Simulation summary

Crystal & Symmetry & System & Method & Remark & Density of states within about 0.4 eV of the Fermi level [states/eV per atom] \\
\hline
Pd & - & Cu substitutional, 1/27 substitution & DFT (PBEsol) & doubtful & 1.495 \\
LiMgPtSn & No. 216 & - & DFT (PBEsol) & - & 0.260 \\